According to r2SCAN+rVV10, the reaction [CH2O]* + Mo(NtBu)2(NMe2)2 → NMe2* + [CH2O]Mo(NtBu)2(NMe2)* (Mo(NtBu)2(NMe2)2 = bis(tert-butylimido)bis(dimethylamido)molybdenum) at a full inhibitor layer of trimethoxy(propyl)silane (bound by Si(nPr)(OMe)3 → SiC5H13O2* + CH2O* + ½ H2; 2.0 per nm²), less one molecule per cell, on bare W(110) surface (1.48 nm² periodic slab model) (remark: not checked against measurements; an unconfirmed saddle; the reference layer relaxed to a lower form) has a transition-state energy relative to the separated reactants of -0.61 eV and a surface reaction barrier starting from the adsorbed state of 1.34 eV.
According to r2SCAN on HSE06 geometries, the sulfur-oxygen pair (S_Si–O_i) in Si-I (charge +1, spin 1/2, about C1 symmetry, nucleus: Si with 4 Si at 2.35 to 2.36 Å, 5.78 Å from the atom with the most spin) has a Voronoi spin population of the atom of 0.019 electrons.
At the r2SCAN+rVV10 level, HNMe2 adsorbed on Ge(100)-(2×1), with one H on each dimer atom (molecular adsorption, coverage 0.78 nm⁻²) (remark: not checked against measurements) shows an adsorption energy E_ads (negative = exothermic) of -0.31 eV.
At the r2SCAN+rVV10 level, a shorted capacitor of tetragonal (P4mm) BaTiO3 (001) between V(001) electrodes (16 cation planes thick, ending in TiO2 below and BaO above, bcc V strained to fit the film, abrupt single-domain model) (remark: not checked against measurements) shows a minor principal strain imposed on the electrode to fit the film (positive in tension) of -5.9 % and an upper principal value of the electrode's lattice-mismatch strain when fitted to the film (positive if stretched) of -5.9 %.
According to rev-vdW-DF2, Cu in place of one Si atom 4.9 Å below the Ni/Si-terminated NiSi(111) surface (axes b < a < c) (remark: this method missed its lab check on pure metals) has a formation energy of substitutional Cu on the Si site (referenced to the elemental solids) of 1.23 eV.
At the r2SCAN+rVV10//rev-vdW-DF2 level, the reaction Nb(CH3O)5(g) + 4 SiH3Cl(g) → NbSi2(s) + 2 SiCl2(g) + 5 CO(g) + 27/2 H2(g) (remark: this method missed its lab check, putting depositions too far uphill) shows a reaction energy without zero-point or thermal corrections of 13.69 eV, a Gibbs free energy change at 200 °C for gaseous reactants and products each at 1 bar of 2.25 eV, a Gibbs free energy change at 300 °C for gaseous reactants and products each at 1 bar of 0.31 eV and a Gibbs free energy change at 400 °C for gaseous reactants and products each at 1 bar of -1.64 eV.
According to DFT-r2SCAN, tellurium substituting for arsenic in zinc-blende InAs (F-43m) (q = +1) has a distance between Te and its 4 nearest In neighbours of 2.90 Å.
At the scalar-relativistic MP2 level, a pair of neutral Cd and Ba atoms in vacuum (collision: head-on, energy: CM frame, electronic state: lowest found) (remark: not checked against measurements) shows a minimum approach distance at an energy of 1 eV of 2.837 Å, a minimum approach distance at an energy of 3 eV of 2.390 Å, a minimum approach distance at an energy of 10 eV of 1.933 Å, a minimum approach distance at an energy of 30 eV of 1.587 Å, a minimum approach distance at an energy of 100 eV of 1.258 Å and a minimum approach distance at an energy of 300 eV of 0.999 Å.
At the optB88-vdW//rev-vdW-DF2 level, the loss of one I atom from adsorbed MoOI to the Mo(321) surface, leaving MoO* and I* (remark: this method puts whole depositions too far uphill) shows a surface reaction energy ΔE, each adsorbate in its own cell of -0.04 eV.
At the DFT-PBEsol level, a Ti monomer on bare GaN(10-10) (remark: the same calculation in r2SCAN+rVV10 missed its lab check on metal adatoms; the adatom is metastable, as it's lower once it enters or rearranges the surface) shows an energy of adsorption from the free atom (negative for stable adsorption) of -4.958 eV.
At the r2SCAN on HSE06 geometries level, carbon substituting for oxygen in alpha-Al2O3 (R-3c) (charge 0, spin 1, about C2 symmetry, nucleus: Al with 5 O at 1.86 to 1.99 Å and 1 C at 1.94 Å, 1.94 Å from the atom with the most spin, mean of 2 alike) (remark: the isotropic part lacks core polarization) shows an isotropic ²⁷Al HFCC of -2.01 MHz and a ²⁷Al anisotropic hyperfine constant b (A∥ = a + 2b) of 3.21 MHz.
According to rev-vdW-DF2, the SiI3CH3(a) → SiI2CH3(a) + I(a) step on the C49-TiSi2(021) slab terminated by Si (bulk cell with a < c < b) has a breaking Si-I bond distance at the TS of 2.75 Å, a transition-state imaginary-mode wavenumber with immobile slab atoms, sign dropped of 43 1/cm, a net charge on the adsorbate at the saddle point (Bader partitioning) of -0.26 e and a ΔZPE‡ (forward) of -0.01 eV.